AgPd5Y2 (Pbam)
functional: r2SCAN meta-GGA
atomic volume: 17.5 A^3/atom

FeYC (Imma)
functional: r2SCAN meta-GGA
atomic volume: 15.9 A^3/atom

TiYGe3 (P63/mmc)
functional: r2SCAN meta-GGA
atomic volume: 19.3 A^3/atom

Ir4Ca2GeSi3 (P-4m2)
functional: r2SCAN meta-GGA
atomic volume: 17.0 A^3/atom